DFT results

Task: estimate the r²SCAN result for Si: silicon with 1 In and 2 Si added, in charge state +2, structure 4b2a61.
Answer: E − E_start 0.00 eV